Simulation summary

With r²SCAN, we obtain for a (100)-oriented surface of Fe-Co-Pt compound Fe<sub>4</sub>CoPt<sub>3</sub> (#139) (3.8 Å slab) a surface energy of 2.24 J/m2.

With r2SCAN-L, we obtain for Mg<sub>2</sub>Hf<sub>2</sub>CuAgZn<sub>2</sub> (#115) (remark: doubtful: it includes the strain energy of another functional's geometry) an energy of mixing from MgHfCuZn and MgHfAgZn in the F-43m structure of 0.025 meV/atom.